DFT results

1. BaCuBi (P63/mmc), Ge substituting for Bi, 1 in 8: PET-MAD-S 1.6 (machine-learned potential) substitutional energy 0.72 eV